First-principles data

formula & space group & case & method & remark & ΔEf [eV per atom] \\
\hline
orthorhombic TiBr2I2 & Cmmm, orthorhombic & - & RPA@r²SCAN & - & -1.13 \\
KEuO2 & R-3m & - & r2SCAN & - & -2.63 \\
cubic V6RhGa & Pm-3, cubic & - & PET-OMat-S (machine-learned potential) & - & -0.26 \\
rhombohedral AgAuC2O6 & R-3, rhombohedral & superlattice period 1 + 1 & MS-B86bl & doubtful: it includes the strain energy of another functional's geometry & -0.55 \\
PbMgSnTe3 & P3m1 & - & PBEsol & - & -0.48 \\
MoWPt4 & Pmmn & 2 + 2 superlattice & r2SCAN & - & -0.37 \\
FeNi5 & Cmmm & - & r²SCAN-L & doubtful: it includes the strain energy of another functional's geometry & -0.06 \\
orthorhombic TaWRh4Ni2 & Amm2, orthorhombic & superlattice period 1 + 1 & r²SCAN-L & doubtful: it includes the strain energy of another functional's geometry & -0.33 \\
tetragonal Ti4Ag & I4/mmm, tetragonal & - & LDA & doubtful: it includes the strain energy of another functional's geometry & 0.01 \\
hexagonal YTaN2 & P63/mmc, hexagonal & - & MACE-MPA-0 (machine-learned potential) & - & -1.51 \\
La2Y2Mg2AlGa & P4mm & 1 + 1 superlattice & PBEsol & - & -0.30 \\
trigonal Ag4PtAu & P-3m1, trigonal & superlattice period 3 + 3 & SCAN+rVV10 & doubtful: it includes the strain energy of another functional's geometry & -0.03 \\